DFT results

Calculations on an O atom (bonded to 2 Ga and 1 Zn at 1.86 to 2.00 Å) in a-InGaZnO4 (low density, 5.53 g/cc) (defect-free, quenched sample 2) with DFT-r2SCAN (remark: such values missed their lab check; a learned potential made the glass) yield a quadrupole coupling C_Q of ¹⁷O of 4.28 MHz and a field-gradient asymmetry η of 0.61.
With transition-state theory on r²SCAN+rVV10, we obtain for tetrakis(dimethylamido)zirconium adsorbed on a full inhibitor layer of (dimethylamino)trimethylsilane (bound by SiMe3(NMe2) + H* → SiC3H9* + C2H7N; 3.0 per nm²) on hydroxylated m-ZrO2(-111) slab carrying 4.5 bridging OH per nm² (1.33 nm² cell) (remark: not checked against measurements; with estimated vibrations) a log10 of the rate constant of molecular desorption in s⁻¹ (150 °C) of 11.8.
With HISS, we obtain for Cr_Ga in monoclinic gallium oxide (on the Ga site with 4 O neighbours at a mean 1.84 Å, net spin 1 μB at charge +2 and 2 μB at charge +1, in a metastable form at charge +1) (remark: such values missed their lab check) an emission width at 0 K (electron capture at charge +2) of 0.65 eV.
Calculations on copper cobalt sulfide (space group Fd-3m) (r2SCAN structure) with HSE06 + Boltzmann transport with a constant mean free path (remark: not checked against measurements) yield a transverse orbital magnetoresistance Δρ/ρ (averaged over three axes, with field times mean free path at 100 T nm) of 0.046 %, a transverse orbital magnetoresistance Δρ/ρ (averaged over three axes, with field times mean free path at 1000 T nm) of 1.4 %, a longitudinal orbital magnetoresistance Δρ/ρ (averaged over three axes, with field times mean free path at 100 T nm) of 0.025 % and a longitudinal orbital magnetoresistance Δρ/ρ (averaged over three axes, with field times mean free path at 1000 T nm) of 0.57 %.